Formula & Symmetry & System & Method & Remark & Result \\
\hline
niobium trialuminide & I4/mmm & Sn-on-Al substitution (SnAl), most stable of the symmetry-inequivalent sites, chemical-potential limits from the pure elements or the onset of spontaneous vacancies, other compounds neglected & PBEsol on r2SCAN geometries & not checked against measurements & solution energy of Sn under Nb-rich conditions, relative to bulk Sn 0.17 eV; solution energy of Sn under Al-rich conditions, relative to bulk Sn 0.74 eV \\
interstitial Rh in amorphous Ta36Si14N50 & - & seeded in the largest open-volume sites and relaxed, site-averaged & r2SCAN & not checked against measurements; a learned potential made the glass; the glass settled further at some sites; an estimate, as the glass settled further at some sites & insertion energy relative to bulk Rh -0.03 eV \\
amorphous MgAl2O4 & - & one He atom, at one cell's lowest site, centred 2.47 Å from the nearest atom of the undisturbed glass, closest contact He to Al 2.49 Å & r2SCAN+rVV10 & not checked against measurements; a learned potential made the glass & solution energy E_sol (gas-phase reference, negative = bound) 0.23 eV; ZPE correction to the solution energy 0.05 eV \\
rhodium aluminide & Pm-3m & Bi-on-Rh substitution (BiRh) & RPBE on r2SCAN geometries & not checked against measurements; may not be converged with the cell's size & solution energy of Bi relative to bulk Bi and bulk Rh 6.15 eV \\
interstitial Sn in amorphous TaB2 & - & seeded in the largest open-volume sites and relaxed, site-averaged & RPBE on r2SCAN geometries & not checked against measurements; a learned potential made the glass & insertion energy relative to bulk Sn 3.75 eV \\
TaN & P-62m & Fe on N's site, rich limits set by the pure elements or spontaneous vacancies, ignoring other compounds & RPBE on r2SCAN geometries & not checked against measurements; may not be converged with the cell's size & solution energy of Fe under Ta-rich conditions, relative to bulk Fe 3.71 eV; solution energy of Fe under N-rich conditions, relative to bulk Fe 5.68 eV \\
molybdenum mononitride & Pnma & Ge-on-N substitution (GeN), chemical potentials bounded by the elemental phases or spontaneous vacancy formation, competing compounds not considered & PBEsol on r2SCAN geometries & not checked against measurements; the perfect host can distort, which makes this less sure & solution energy of Ge under Mo-rich conditions, relative to bulk Ge 3.91 eV; solution energy of Ge under N-rich conditions, relative to bulk Ge 4.98 eV \\
hafnium monocarbide & Fm-3m & Si-on-Hf substitution (SiHf), chemical potentials bounded by the elemental phases or spontaneous vacancy formation, competing compounds not considered & r2SCAN & not checked against measurements & solution energy of Si under Hf-rich conditions, relative to bulk Si 4.96 eV; solution energy of Si under C-rich conditions, relative to bulk Si 3.52 eV \\
an extra Co atom in amorphous Ge2As3Se5 & - & charge +1, Fermi level at mid-gap, mean over cells' lowest sites & HSE06 on r2SCAN geometries & not checked against measurements; a learned potential made the glass; the guest binds to a flaw of the glass in some cells & E_sol vs. isolated Co atom -3.57 eV \\
interstitial Ge in PSG, P/Si = 0.125 & - & in charge state +2, EF = (E_VBM + E_CBM)/2, averaged over the most favourable site per cell & PBEsol on r2SCAN geometries & not checked against measurements; the glass is a bond-switching model & insertion energy relative to bulk Ge 2.74 eV; E_sol vs. isolated Ge atom -1.41 eV \\
extra Sn atom in organosilicate glass (SiCOH) with one methyl group to three Si & - & net charge 0, mean of per-cell minimum-energy sites & DD-PBE0 on r2SCAN geometries & not checked against measurements; the glass is a bond-switching model & E_sol vs. isolated Sn atom -0.60 eV \\
an extra Sb atom in amorphous Zr41Si11N48 & - & relaxed from the largest voids, mean over sites & RPBE on r2SCAN geometries & not checked against measurements; a learned potential made the glass & insertion energy relative to bulk Sb 1.00 eV \\
rhodium silicide & Pnma & In-on-Rh substitution (InRh), chemical potentials bounded by the elemental phases or spontaneous vacancy formation, competing compounds not considered & r2SCAN & not checked against measurements & solution energy of In under Rh-rich conditions, relative to bulk In 2.99 eV; solution energy of In under Si-rich conditions, relative to bulk In 1.29 eV \\
molybdenum phosphide & P-6m2 & Ca-on-Mo substitution (CaMo) & PBEsol on r2SCAN geometries & not checked against measurements & solution energy of Ca relative to bulk Ca and bulk Mo 1.68 eV \\
IrAl & Pm-3m & Cd on Ir's site & PBEsol on r2SCAN geometries & not checked against measurements & solution energy of Cd relative to bulk Cd and bulk Ir 3.02 eV \\
hafnium diboride & P6/mmm & La-on-Hf substitution (LaHf) & RPBE on r2SCAN geometries & not checked against measurements; may not be converged with the cell's size & solution energy of La relative to bulk La and bulk Hf 4.28 eV \\